Simulation summary

compound & functional & remark & valence offset (film less substrate) [eV] & conduction offset (film less substrate) [eV] & measured \\
\hline
ZnS(100) [F-43m]/SiO2(001) [P41212] stack & r²SCAN+rVV10 with HSE06 band edges & - & 1.92 & -2.24 & the interface of SiO2 with ZnS: valence band offset = 2.8 eV (ZnS's edge is the higher, (111) face) \\
CdBr2(0001) [P63mc] [4H polytype]/In4Sn3O12(001) [P-1] stack & r²SCAN+rVV10 with HSE06 band edges & - & -0.100 & 1.01 & - \\
Fm-3m RbI(100) on Fm-3m KI(100) & r²SCAN+rVV10 with HSE06 band edges & - & -0.186 & -0.291 & - \\
CaI2(0001) [P-3m1]/InSe(0001) [P63/mmc] stack & r²SCAN+rVV10 with HSE06 band edges & - & -1.33 & 1.82 & - \\
Cmce BaSiN2(010) on P21/c La2Si2O7(011) & r²SCAN+rVV10 with HSE06 band edges & - & 2.42 & -0.390 & - \\
Na2S(110) [Fm-3m]/CdCN2(11-20) [R-3m] stack & r²SCAN+rVV10 with HSE06 band edges & - & -0.661 & -0.673 & - \\
Fm-3m NaF(100) on F-43m AlAs(110) & r²SCAN+rVV10 with HSE06 band edges & - & -4.69 & 2.16 & - \\
Fd-3m La2Hf2O7(110) on Cc Cu2SnS3(010) & r²SCAN+rVV10 with HSE06 band edges & - & -2.18 & 3.12 & - \\
BaS(100) [Fm-3m]/CaMg2As2(0001) [P-3m1] stack & r²SCAN+rVV10 with HSE06 band edges & - & -1.73 & -0.512 & - \\
GaSb(110) [F-43m]/RbLaSe2(10-14) [R-3m] stack & r²SCAN+rVV10 with HSE06 band edges & - & 1.41 & -0.847 & - \\
MoSe2(0001) [P63/mmc]/NaN3(01-12) [R-3m] stack & r²SCAN+rVV10 with HSE06 band edges & - & 0.688 & -3.15 & - \\
GaP(111)B [F-43m]/Ho2O2Se(0001) [P-3m1] stack, coincidence cell 2 & r²SCAN+rVV10 with HSE06 band edges & 4f levels left out & 0.0498 & -0.700 & - \\